First-principles data

r2SCAN ΔSCF on r2SCAN+rVV10 geometries predicts that a C atom (in a molecule with no bond to the surface; bonded to H, 2 C and Zr; one of 5 alike) of intact adsorbed ZrCp(NMe2)3 on non-crystalline SiO2 carrying 4.1 OH per nm² of surface (coverage 0.69 × 10¹⁴ cm⁻²) (remark: not checked against measurements; one small patch, and a learned potential made the glass; the surface is metastable, as it has a lower form; at best metastable, as a reacted form is lower) has a core-level C 1s binding-energy shift (relative to C bonded to H, 2 C and Zr in gaseous ZrCp(NMe2)3) of 0.68 eV, an initial-state part of the C 1s shift (relative to C bonded to H, 2 C and Zr in gaseous ZrCp(NMe2)3) of 1.16 eV and a final-state (screening) part of the C 1s shift (relative to C bonded to H, 2 C and Zr in gaseous ZrCp(NMe2)3) of -0.48 eV.
HSE06 ΔSCF on r2SCAN+rVV10 geometries gives a C atom (bonded to 3 H and N; one of 3 alike) of intact adsorbed NMe3 on HfO2(-111) (monoclinic, hydroxylated, 2.3 terminal OH nm⁻² + 2.3 bridging OH nm⁻²) (coverage 0.76 × 10¹⁴ cm⁻²) (remark: not checked against measurements) a core-level C 1s binding-energy shift (relative to C bonded to 3 H and N in gaseous NMe3) of -0.73 eV.
RPBE ΔSCF on r2SCAN+rVV10 geometries predicts that a C atom (in C9H15Pt; bonded to H, 2 C and Pt; one of 4 alike) of the adsorbed product of the step Pt(MeCp)Me3 → C9H15Pt* + H* (Pt(MeCp)Me3 dissociates at a C-H bond of the ring's methyl) on Ru(0001), with a quarter layer of O in hcp hollows (2×2) (coverage 0.99 per nm²) (remark: not checked against measurements; the product may have lower forms) has a core-level C 1s binding-energy shift (relative to C bonded to H, 2 C and Pt in gaseous Pt(MeCp)Me3, 1.43, 1.43 and 2.33 Å from its heavy neighbours, after adding the adsorbate-free surface's work function) of -0.31 eV.